r2SCAN meta-GGA run on Au₁₄GeSb [Amm2, orthorhombic] finished: states at Fermi level with spin-orbit coupling = 0.27 per eV per atom
r2SCAN meta-GGA run on Ti₅CoSn₃ [P6₃/mcm, hexagonal] finished: states at Fermi level with spin-orbit coupling = 0.78 per eV per atom
r2SCAN+rVV10 run on Cr₄SnTe₈ [R3̄m, rhombohedral] finished: states at Fermi level with spin-orbit coupling = 0.32 per eV per atom
r2SCAN meta-GGA run on Ru2ZrSn [P4/mmm] finished: states at Fermi level with spin-orbit coupling = 0.09 per eV per atom